At the TM level, zinc blende ZnSe shows a CBM effective mass of 0.11 m_0. Experimentally, it has an electron mass of 0.16 m_e (298 K, density-of-states). According to rSCAN, monoclinic AgLi₃H₄Se₄ in P2, monoclinic has a CBM effective mass of 0.38 m_0. According to PBEsol, tetragonal ScSF in P4/nmm, tetragonal has a CBM effective mass of 0.46 m_0. According to r2SCAN, triclinic Zn₃Cd₃SeSTe₄ in P1, triclinic (superlattice with 2/2 periodicity) has a CBM effective mass of 0.12 m_0. At the LDA level, monoclinic BiAgSrSe₃ in P2₁/m, monoclinic shows a CBM effective mass of 0.22 m_0. At the r2SCAN level, monoclinic Cd₂Zn₂SSeTe₂ in C2, monoclinic (superlattice with 1/1 periodicity) shows a CBM effective mass of 0.11 m_0. At the r2SCAN level, tetragonal GeSeS in P4̄m2, tetragonal (superlattice with 2/2 periodicity) shows a CBM effective mass of 0.19 m_0. According to PBEsol, monoclinic GaInAg₂O₄ in P2/c, monoclinic (superlattice with 2/2 periodicity) has a CBM effective mass of 0.31 m_0. According to PBEsol, monoclinic SnPb₂MgSe₄ in C2/m, monoclinic (remark: doubtful: the gap is so narrow that the bands may be inverted) has a CBM effective mass of 0.20 m_0. At the r²SCAN+rVV10 level, trigonal In₂As₂TeSSe₄ in P3m1, trigonal (superlattice with 1/1 periodicity) (remark: doubtful) shows a CBM effective mass of 0.26 m_0. According to optB88-vdW, monoclinic PtSnSSe₃ in Cm, monoclinic has a CBM effective mass of 0.46 m_0. According to r2SCAN, orthorhombic AgKRbP in Ama2, orthorhombic has a CBM effective mass of 0.42 m_0. At the r2SCAN level, Y4C2SeS in R3m (1 + 1 superlattice) shows a CBM effective mass of 0.30 m_0. According to r2SCAN, orthorhombic AuCsSeS in Pmc2₁, orthorhombic (superlattice with 2/2 periodicity) has a CBM effective mass of 0.59 m_0. According to r2SCAN, cubic PbRuNbLi in F4̄3m, cubic has a CBM effective mass of 0.43 m_0. According to HSE06, RbScSeS in Pm (3 + 3 superlattice) (remark: doubtful) has a CBM effective mass of 0.72 m_0. According to r²SCAN+rVV10, trigonal PtNiO₄ in P3̄m1, trigonal (superlattice with 2/2 periodicity) has a CBM effective mass of 1.27 m_0. According to PBEsol, trigonal Sc₂LiNaS₄ in P3m1, trigonal (superlattice with 1/1 periodicity) has a CBM effective mass of 0.70 m_0. According to r²SCAN+D4, monoclinic CuAuCs₂Se₂ in C2/m, monoclinic has a CBM effective mass of 0.38 m_0. At the HSE06 level, alpha-cristobalite SiO₂ shows a CBM effective mass of 0.55 m_0. Experimentally, SiO2 (amorphous) has an electron mass of 0.5 m_e (film, tunnelling effective mass, thermally grown thin oxide, Fowler-Nordheim tunnelling). According to BEEF-vdW, trigonal MnCuNaTe₂ in P3m1, trigonal (remark: doubtful) has a CBM effective mass of 2.21 m_0. According to SCAN, tetragonal Au₄K₂AsP in I4̄, tetragonal (superlattice with 1/1 periodicity) has a CBM effective mass of 0.30 m_0. According to r2SCAN, 3R-AlCuO₂ has a CBM effective mass of 0.72 m_0. At the TPSS level, tetragonal Al₂Te₃ in I4₁md, tetragonal shows a CBM effective mass of 0.40 m_0. According to r2SCAN, Cu4TiGeSe3S3 in Cm (1 + 1 superlattice) (remark: doubtful: the gap is so narrow that the bands may be inverted) has a CBM effective mass of 1.19 m_0. At the r2SCAN level, LaAlTeSe in Pm (1 + 1 superlattice) shows a CBM effective mass of 0.41 m_0. According to PBEsol, tetragonal MgSiAsP in P4̄, tetragonal (superlattice with 2/2 periodicity) has a CBM effective mass of 0.36 m_0. According to r²SCAN+D3(BJ), monoclinic KCsCAs₂ in Cm, monoclinic (superlattice with 1/1 periodicity) (remark: doubtful) has a CBM effective mass of 0.91 m_0. According to r2SCAN, ThPbS3 in P21/m has a CBM effective mass of 1.19 m_0. At the SCAN level, monoclinic Mg₄Ca₂Se₃S₃ in P2/m, monoclinic (superlattice with 1/1 periodicity) (remark: doubtful) shows a CBM effective mass of 0.47 m_0. According to BEEF-vdW, monoclinic SrO₂ in C2/c, monoclinic has a CBM effective mass of 1.20 m_0. According to optPBE-vdW, orthorhombic CdMgBeSSe₂ in Pmn2₁, orthorhombic (superlattice with 2/2 periodicity) has a CBM effective mass of 0.20 m_0.